Computed values

Task: estimate the GGA-PBE result for rhombohedral Fe1 Ni2 Pt1 (R-3m).
Answer: net spin moment 1.05 μB/atom

Q: What does GFN1-xTB (tight binding) give for hexagonal Mo3 Re1 S8 (P-6m2) (remark: doubtful: it relaxed to a cell whose proportions differ from the given one's by over 8%)?
A: The bulk modulus B is 54 GPa.